Task: estimate the DFT-r2SCAN result for the (110) surface of BeAl2SiN4 in Pc (remark: may be polar).
Answer: surface energy γ 2.38 J/m²

Q: What does DFT-r2SCAN give for the (103) surface of LaMn2P2 in I4/mmm?
A: The surface energy γ is 0.86 J/m².

Q: What does DFT-r2SCAN give for a (01-12) slab of AuLaO2 in R-3m, No. 166?
A: The surface energy γ is 0.57 J/m².

Q: What does DFT-r2SCAN give for a (001) slab of O6RuSr2Ta in P21/c, No. 14 (remark: may be polar)?
A: The surface energy γ is 1.37 J/m².

Task: estimate the DFT-r2SCAN result for a (111) slab of PbFCl-type FLaSe in P4/nmm, No. 129.
Answer: surface energy γ 0.64 J/m²

Q: What does DFT-r2SCAN give for the (201) surface of Sc2Pt in Pnma?
A: The surface energy γ is 1.41 J/m².

Task: estimate the DFT-r2SCAN result for a (0001) slab of F3La in P63/mmc, No. 194.
Answer: surface energy γ 0.61 J/m²

Task: estimate the DFT-r2SCAN result for a (110) slab of Hg-1212 (Ba2CaCu2HgO6).
Answer: surface energy γ 0.89 J/m²

Task: estimate the r2SCAN+rVV10 result for the (100) surface of Cd2ZnS3 in Imm2.
Answer: surface energy γ 0.59 J/m²

Task: estimate the DFT-r2SCAN result for a (-111) slab of Ni7PdSi8 in P-1, No. 2 (spin polarisation off).
Answer: surface energy γ 1.65 J/m²

Q: What does DFT-r2SCAN give for a (30-31) slab of kappa-phase BMo4Zr9?
A: The surface energy γ is 2.12 J/m².

Task: estimate the DFT-r2SCAN result for a (102) slab of CaSrTl in Pnma, No. 62.
Answer: surface energy γ 0.58 J/m²

Q: What does DFT-r2SCAN give for a (110) slab of HfSnTi2 in Cmcm, No. 63?
A: The surface energy γ is 1.50 J/m².

Q: What does DFT-PBEsol give for a (105) slab of Ca3Ni4Si4 in Immm, No. 71 (spin polarisation off)?
A: The surface energy γ is 1.26 J/m².

Q: What does DFT-r2SCAN give for a (110) slab of Cd2HgS3 in Cmc21, No. 36?
A: The surface energy γ is 0.31 J/m².

Q: What does DFT-r2SCAN give for a (112) slab of HfP2Ti2Zr in I4mm, No. 107?
A: The surface energy γ is 1.93 J/m².